We ran r²SCAN-L on ordered Hf0.5Ti1.5SiC3 (No. 156) ((0001) in-plane biaxial strain of -0.75%) and found that its strain-induced change in total energy is 1.585 meV atom⁻¹ and its average in-plane stress (σ_xx + σ_yy)/2 (tensile > 0) is -2.486 GPa. When Ga2AlAs3 (No. 119) is calculated with GFN1-xTB (tight binding), the volume per atom is 23 Å³/atom.